Calculated properties

Formula	Symmetry	System	Theory	Calculated band gap [eV]	experiment
hexagonal SnCu	P6/mmm	-	RPBE	0.00	-
monoclinic H<sub>2</sub>YGaO<sub>4</sub>	Pm	-3% (001) biaxial strain	HSEsol	4.94	-
rhombohedral HfSiO<sub>4</sub> (hafnium(IV) silicate)	R-3m	-0.75% (0001) biaxial strain	HSE06@PBE	6.33	unstrained HfSiO4 (amorphous): band gap 6.0 eV
NiGe	Pnma	on the lattice of PtGe	PW91	0.00	-